According to r2SCAN meta-GGA, Ga3B4P7 (I-4m2) (at 1.5 GPa) (remark: without LO-TO splitting) has a highest optical phonon frequency at Γ of 726 cm⁻¹.